1. NaAlTe$_{2}$ [I$\bar{4}$2d, tetragonal]: HSE06+D3 calculated least direct gap 3.15 eV, calculated band gap with spin-orbit coupling 2.98 eV, density 4.12 g/cm³, energy above competing phases 49 meV/atom